DFT results

DFT (r2SCAN) predicts that an O atom (bonded to 3 Ga; 3.97 Å from the defect) at an O vacancy (charge 0; the missing O was bonded to 1 Ga and 2 Zn; nearest metals Zn at 1.7 Å, Ga at 1.9 Å, Zn at 2.5 Å, Zn at 3.3 Å and Ga at 3.8 Å) in amorphous InGaZnO4 of low density (5.53 g/cm³) (remark: such values missed their lab check; a learned potential made the glass; it may ionize in a larger cell) has a nuclear quadrupole coupling constant C_Q of ¹⁷O of 4.51 MHz and an asymmetry parameter of the nuclear quadrupole interaction of 0.65. r²SCAN+rVV10 predicts that the band of the Si-O stretch of OH bonded to Si (mixed with the bend of OH bonded to Si; motion of the slab's own bonds; 3 modes per cell) at the reacting site before the step O-H* + SiPh(OMe)3 → O-SiPh(OMe)2* + MeOH on hydroxylated α-cristobalite SiO2(101) (single silanols, 4.9 OH/nm²) (1.6 nm² per periodic cell) (remark: such values missed their lab check in r2SCAN+rVV10) has an intensity-weighted band center in the harmonic approximation of 908 cm-1 and a harmonic wavenumber after deuteration (H → D) of 906 cm-1. LDA on r²SCAN+rVV10 geometries gives a c-HfO2 (111) slab in vacuum (Fm-3m, 4 cation layers) (clean surface, symmetry-constrained) (remark: not checked against measurements) a bulk energy of the parent phase with respect to monoclinic P21/c bulk of 166.0 meV per cation. DFT (r2SCAN) gives Mn solute at the (11-21)[1-100] symmetrical tilt grain boundary in hcp Ru (one segregated atom for every 0.84 nm² of boundary) (remark: only its sign was checked against measurements; the host has moments that may be an artifact) a free-surface minus interface segregation energy per solute atom (Rice-Wang, negative = embrittling), with the most stable site on either fracture surface of -0.82 eV and an areal change in separation energy caused by the solute, for the most favorable site on either fracture surface of -0.16 J m-2.